BiCa2O6Os [#148] was studied in hybrid DFT (HSE06), where its net spin moment equals 0.30 μB/atom.

Within hybrid DFT (HSE06), CoCr2Ge [#123] (remark: doubtful: the cell is unstable against strain in DFT) is found to have a C11 of 231.9 GPa, a C12 of 313.2 GPa, a C13 of 176.4 GPa, a C33 of 403.1 GPa and a C44 of 112.9 GPa.

Al2Co3 [#166] was studied in MACE-MPA-0 (machine-learned potential), where its C44 equals 28.39 GPa, its ν_VRH equals 0.359, its speed of sound (longitudinal, polycrystalline) equals 5.529 km/s, its polycrystalline shear wave velocity equals 2.591 km/s and its elastic Debye temperature θ_D equals 372.1 K.

CuGaHf [#189] was studied in OFR2, where its formation energy from the elements equals -0.42 eV/atom.

C2H6Zn [#14] (pressurized to 8 GPa) was studied in mTASK, where its average electron effective mass equals 0.74 m₀.

Within DFT (PBEsol), AlSn [#187] is found to have a volume per atom of 21.9 Å^3/atom.

C10H20MgO12 [#2] (pressurized to 1 GPa) was studied in DD-r²SCANH, where its theoretical band gap equals 6.11 eV.

Mo5V3 [#229] was studied in r²SCAN+rVV10, where its DOS near E_F (about ±0.2 eV) equals 0.518 states/eV per atom.

Al6LaNi3Pt [#38] was studied in r²SCAN-L (remark: doubtful: it includes the strain energy of another functional's geometry), where its formation energy from the elements equals -0.71 eV/atom.

Within AK13, ordered K0.5Li0.5NbS3 [#146] is found to have an average electronic part of the relative permittivity of 6.296 and a long-wavelength index of refraction (isotropic average) of 2.509.

Within DFT (PBEsol), AgAuTa6 [#200] is found to have a formation energy from the elements of 0.08 eV/atom.

AsNa3S4 [#31] was studied in DFT (PBEsol), where its average electron effective mass equals 0.59 m₀.